{"formula": "ferroelectric orthorhombic hafnia", "case": "Ti_Hf–Zr_Hf pair, charge -2, spin 1, about C1 symmetry, nucleus: Ti with 7 O at 2.15 to 2.40 Å, part of the defect and with the most spin", "xc": "DD-PBE0 on HSE06 geometries", "remark": "the electron may be partly the host's own", "net spin on the atom (in its Voronoi cell) [electrons]": 1.637}
{"formula": "YAG (YAG)", "sg": "#230", "case": "Li_Al, Wyckoff position 24d, coordinated by 4 O at an average distance of 1.77 Å", "xc": "DD-RSH-CAM", "remark": "a further charge may be stable", "highest stable charge [e]": 3, "lowest stable charge [e]": -2}
{"formula": "(111)-oriented CaTiO3/CaZrO3 perovskite superlattice", "case": "1/1 cation-layer stacking, stress-free P21/c structure, apc ≤ bpc ≤ cpc, monodomain, fixed strain, T = 0 K", "xc": "r2SCAN+rVV10 with PBEsol's Born charges and ε∞", "remark": "this method missed its lab check; r2SCAN+rVV10 overestimates undoped CaTiO3's permittivity", "mean static permittivity": 56.2, "static permittivity normal to the layers": 54.7, "static permittivity along a": 62.1, "static permittivity along b": 53.2, "static permittivity along c": 53.2}
{"formula": "zinc-blende GaP", "sg": "F-43m", "case": "Mg on Ga's site next to Te on P's site, charge 0, atom: Ga with 3 P at 2.33 to 2.34 Å and 1 Te at 2.61 Å, 2.6 Å from the defect", "xc": "PBEsol ΔSCF on r2SCAN geometries", "remark": "such values missed their lab check, which had only other elements; one k-point can split like atoms by about 0.3 eV", "core-level Ga 2p binding-energy shift (relative to the perfect crystal) [eV]": 0.21}
{"formula": "aqueous [Zr(HPO4)2(OH)(H2O)2]⁻", "case": "pentagonal bipyramidal, singlet, ligand bound by 4 phosphoryl O, protonated at phosphoryl O ×2; ligand, in any protonation state: phosphate", "xc": "ωB97M-V/SMD//B3LYP-D4 with no outer waters", "intrinsic atomic orbital charge on Zr [e]": 1.69, "mean intrinsic atomic orbital charge per HPO4 ligand [e]": -1.32, "mean intrinsic atomic orbital charge per water ligand [e]": 0.17, "intrinsic atomic orbital charge on the hydroxide ligand [e]": -0.41, "intrinsic atomic orbital charge on the most positive H [e]": 0.442}
{"formula": "oxygen interstitial defect in amorphous In-Ga-Zn oxide of metal composition In:Ga:Zn = 1:3:2", "case": "at a site where it rests at charge 0 as a peroxide ion, with O bonded to Ga at 1.94 Å, Ga at 2.12 Å, and O bonded to Zn at 2.02 Å, Ga at 2.16 Å, Zn at 2.19 Å, Fermi level at the conduction band minimum, against ½O2", "xc": "r²SCAN", "remark": "a learned potential made the glass; not checked against measurements, and a related check on crystals missed; a single hole may be bound too weakly; one site in one model; a lower form of another sort isn't counted", "formation energy (charge -1) [eV]": -0.79}
{"formula": "gaseous HfF4(AsH3)", "case": "name: (arsine)tetrafluorohafnium", "xc": "G0W0@ωB97X-D3(BJ)//ωB97X-D3(BJ)", "remark": "not checked against measurements", "binding energy of occupied level 7 (counted from the highest, with levels of like energy grouped) [eV]": 15.9, "binding energy of occupied level 8 (counted from the highest, with levels of like energy grouped) [eV]": 22.1, "binding energy of occupied level 9 (counted from the highest, with levels of like energy grouped) [eV]": 35.5, "binding energy of occupied level 10 (counted from the highest, with levels of like energy grouped) [eV]": 36.3}
{"formula": "hydroxylated β-Ga2O3(010), with 5.8 terminal OH and 5.8 bridging OH per nm², after adsorbing 2.9 HF per nm²", "case": "1.37 nm² cell", "xc": "r2SCAN+rVV10", "remark": "the starting surface has a lower form", "mean Bader charge before the modification (surface Ga bonded to 1 F of the added atoms) [e]": 2.00, "mean Bader charge after the modification (surface Ga bonded to 1 F of the added atoms) [e]": 2.08, "mean length of the intact back bonds to O before the modification (surface Ga bonded to 1 F of the added atoms) [Å]": 1.939, "mean length of the intact back bonds to O after the modification (surface Ga bonded to 1 F of the added atoms) [Å]": 1.964}